Simulation summary

formula & space group & functional & remark & energy of formation [eV/atom] \\
\hline
CHfZr & P3m1, No. 156 & DFT (r2SCAN) & - & -0.7 \\
ZrTa2AlC4 & P1 & DFT (LDA) & doubtful: it includes the strain energy of another functional's geometry & -0.5 \\
AuIr2LuMg3Y2 & Amm2, No. 38 & PET-MAD-S 1.6 (machine-learned potential) & - & -0.7 \\
AgAu3Sc2 & P4mm, No. 99 & PET-OMAD-S (machine-learned potential) & - & -0.7 \\
Hf5Se4 & I4/m, No. 87 & hybrid DFT (HSE06) & doubtful: it includes the strain energy of another functional's geometry & -1.0 \\
C40 Ge2Ta & P6422, No. 181 & DFT (r2SCAN) & - & -0.2 \\
Ge4Hf2O16TiZr & Pmm2, No. 25 & DFT (r2SCAN) & - & -2.7 \\
KRbGeI4 & Cmcm & hybrid DFT (HSE06) & - & -1.1 \\
AuZr3 & P4/mmm, No. 123 & DFT (LDA) & doubtful: it includes the strain energy of another functional's geometry & -0.3 \\
GaSF & P3m1 & rVV10 & - & -1.5 \\
Mg2Co2Ge & P4/mbm & DFT (LDA) & doubtful: it includes the strain energy of another functional's geometry & -0.2 \\
BaPt4Si4 & I4/m, No. 87 & r2SCAN+SOC & doubtful: it includes the strain energy of another functional's geometry & -0.8 \\